DFT (r2SCAN) run on Be3Ga2Hf3O12 in Ia-3d finished: volume = 9.3 Å³/atom
DFT-PBEsol run on NiCu35Ge4 in Pmm2 finished: density = 9.16 g/cm³, energy above competing phases = 22 meV/atom, states at Fermi level = 0.31 per eV per atom
HSEsol run on Ag12Mg5PdSi6Se24 in C2 finished: theoretical band gap = 0.80 eV
DFT (r2SCAN) run on Ni43Au14Al2 in P-3 finished: density = 12.15 g/cm³, energy above competing phases = 49 meV/atom, cohesive energy = 4.33 eV/atom
hybrid DFT (HSE06) run on Ba2BiI in C2/c finished: theoretical least direct gap = 1.26 eV, theoretical band gap with spin-orbit coupling = 0.83 eV
DFT (r2SCAN) run on LiAgAl6 in Fm-3m finished: magnetic moment = 0.00 μB/atom
DFT (r2SCAN) run on ThAs2 in P21/m, (001) surface finished: adsorption energy of whole NH3 in r2SCAN = -1.01 eV
r2SCAN+rVV10 run on KTmZrSe4 in P2_1/c finished: formation energy = -1.83 eV/atom
hybrid DFT (HSE06) run on Li3CuAl2O4F2 in R-3m finished: theoretical band gap = 4.07 eV
r2SCAN+rVV10 run on Cs2Ge2Se5 in I-42m finished: magnetic moment = 0.00 μB/atom
RPBE run on Ta7WSi16(11-21) in P3_121 finished: adsorption energy of H by RPBE = -0.24 eV, adsorption energy of N by RPBE = -1.14 eV, adsorption energy of H less that of N by RPBE = 0.91 eV
r2SCAN+rVV10 run on Y2Mg2Si2Te in R3m finished: magnetic moment = 0.00 μB/atom
DFT (r2SCAN) run on ZnBe3Se4(110) in P-43m finished: surface energy = 0.50 J/m2
DFT (r2SCAN) run on Sr19O18(O2)2 in P4/mmm finished: shear modulus = 49 GPa, Young's modulus = 125 GPa
DFT (r2SCAN) run on CaCu3Co4O12 in Im-3 finished: shear modulus = 112 GPa, Young's modulus = 289 GPa
r2SCAN+rVV10 run on Rb2CaH2F2 in I4/mmm finished: formation energy = -2.00 eV/atom
DFT (r2SCAN) run on Bi4Ru6O19 in P1 finished: volume = 12.5 Å³/atom
an estimate of Ce³⁺'s light (r2SCAN+U ΔSCF and a learned potential's force constants, scaled to measurement) run on LaYI2Cl4 in Amm2 finished: estimated energy of Ce³⁺'s 5d-4f emission = 2.90 eV
DFT (r2SCAN) run on V2TcFe in Fm-3m finished: mean energy of a set of vacancies = 2.48 eV
r2SCAN+rVV10 run on Cs2AgCl3 in Pnma, neutral Ag vacancy, Ag-rich finished: formation energy = 1.65 eV
DFT (r2SCAN) run on Sc2Ta3Hg2GaB10 in P3m1 finished: formation energy = -0.60 eV/atom
DFT (r2SCAN) run on Sc10C3O8 in R-3m finished: magnetic moment = 0.00 μB/atom
DFT (r2SCAN) run on Ni8IrAl8Si2 in R3m finished: volume = 12.2 Å³/atom
DFT (r2SCAN) run on LaRh2As(131) in Cmcm (remark: on (131), next to La and Rh) finished: energy of CH4's fragments side by side in r2SCAN = -0.19 eV